{"compound": "Bi2OSr4", "space_group": "I4mm", "method": "r2SCAN, at 0 K, by one route", "spontaneous polarization Ps [μC/cm²]": 6.4}
{"compound": "Fe2Sc3Si3", "space_group": "Cmcm", "method": "GGA-PBEsol", "density ρ [g/cm3]": 4.49, "ΔE vs. competing phases [meV/atom]": -10, "N(EF) [per eV per atom]": 0.47}